{"compound": "Al20.5Si10.6B6.8O62.1 glass", "method": "r²SCAN with HSE06's shift", "remark": "a learned potential made the glass", "calculated band gap energy by the Tauc method [eV]": 6.426, "n at 633 nm": 1.551}
{"compound": "GeSbTeSe glass (atomic ratio Ge:Sb:Te:Se = 23:27:26:24)", "method": "r²SCAN with HSE06's shift", "remark": "a learned potential made the glass", "n at 1550 nm": 4.534}
{"compound": "amorphous Ge20Sb20Si14Te46", "method": "r²SCAN with HSE06's shift", "remark": "a learned potential made the glass; this method failed a lab check: Tauc gap, between like materials", "calculated band gap energy by the Tauc method [eV]": 0.608}
{"compound": "SiN:H glass (74 at.% Si, 6 at.% N and 20 at.% H, mass density 2.265 g cm⁻³)", "method": "r²SCAN+rVV10", "remark": "a learned potential made the glass", "300 K min. thermal conductivity (Cahill-Pohl) [W m-1 K-1]": 1.1, "high-T Cahill-Watson-Pohl minimum thermal conductivity [W m-1 K-1]": 1.4, "longitudinal speed of sound [km/s]": 7.30, "transverse elastic wave velocity [km/s]": 4.10}
{"compound": "amorphous Al67Si18Bi15 oxide", "method": "r²SCAN+rVV10", "remark": "a learned potential made the glass", "electronic dielectric constant": 3.11, "static dielectric constant": 10.9}
{"compound": "amorphous Si76Al24 oxynitride with 72% N", "method": "r²SCAN with HSE06's shift", "remark": "a learned potential made the glass", "calculated band gap energy by the Tauc method [eV]": 4.852, "n at 633 nm": 1.909}
{"compound": "Al13.9Hf13.2Zr8.6O64.3 glass", "method": "r²SCAN+rVV10", "remark": "a learned potential made the glass", "harmonic heat capacity at 500 K [J/(g K)]": 0.480, "harmonic heat capacity at 600 K [J/(g K)]": 0.500}
{"compound": "glassy CoCrB (atomic ratio Co:Cr:B = 51:34:15)", "method": "r²SCAN", "remark": "a learned potential made the glass", "harmonic heat capacity at 500 K [J/(g K)]": 0.479, "harmonic heat capacity at 600 K [J/(g K)]": 0.487}